Calculated properties

Q: What does r2SCAN+rVV10 give for In2EuAs2 (space group P6_3/mmc)?
A: The solar absorptance αs (opaque) is 63 %, the T_vis of a 10 nm film is 42 %, the hyperbolic bandwidth is 0.00 eV and the avg. Im ε_inter for λ from 800 to 2500 nm is 6.9.